First-principles data

According to RPBE ΔSCF on r2SCAN+rVV10 geometries, a C atom (bonded to 3 F and C; C-F 1.33 to 1.35 Å, C-C 1.53 Å) of intact adsorbed hexafluoroacetylacetone (enol) on clean Pt(111) (coverage 0.94 × 10¹⁴ cm⁻²) (remark: its lab check passed, but had no case like this) has a core-level C 1s binding energy (from the Fermi level, calibrated to one measured line) of 290.69 eV.
At the harmonic transition-state theory on RPBE//rev-vdW-DF2 level, the surface reaction CH3CHCHNCH3* → CH3CCHNCH3* + H* over θ-CuAl2(101) (Al/Cu termination) (remark: the surface itself rearranges) shows a log10 of the backward rate constant in s⁻¹ (300 °C, per site at unit coverages) of 5.4.
According to ωB97M-V/SMD//B3LYP-D4 with no outer waters, the conversion of [VO(H2O)5]²⁺ to the neutral complex [VO(HPO4)(H2O)4] in aqueous solution by uptake of HPO4²⁻ and loss of H2O (ligand, in any protonation state: phosphate) (remark: this method missed its lab check; the method's mean absolute error on like measurements is 9.3 log units) has a log10 of the binding constant at 25 °C of 19.8 and a standard Gibbs energy of reaction at 25 °C of -113.1 kJ/mol.
At the RPBE//r2SCAN+rVV10 level, the etch step *Ga + *PH2 + HBr(g) → *Ga-Br + PH3(g) (HBr turning PH2 into PH3; once the site has reacted with 2 HBr) on unpassivated GaP(110) surface (cell area 1.25 nm²) (remark: not checked against measurements; a better way to the gas may need less) shows a desorption energy of the gaseous product of 0.02 eV.